{"compound": "PdNiPt2Zr4", "space_group": "P1", "system": "P1-type order, 67% pairs of dissimilar atoms", "method": "DFT (LDA)", "remark": "doubtful: it includes the strain energy of another functional's geometry", "formation energy [eV atom⁻¹]": -0.82}